| compound | symmetry | method | elastic constant C44 [GPa] | Poisson's ratio (Hill average) | longitudinal speed of sound in a polycrystal [km/s] | transverse speed of sound in a polycrystal [km/s] | elastic Debye temperature [K] |
|---|---|---|---|---|---|---|---|
| AlInO3 | R32, No. 155 | MACE-MPA-0 (machine-learned potential) | 79.92 | 0.299 | 7.198 | 3.855 | 579.0 |